First-principles data

[HISS] O vacancy decorated with 2 Cl atoms near the amorphous HfO2/amorphous In2O3 interface, at a depth of 0.6 Å in amorphous In2O3 from interface 1 (remark: one site in one model; includes a wider rearrangement of the stack; the same calculation in HSE06 missed its lab check): ε(+2/0) − E_VBM, a-In2O3 = 1.62 eV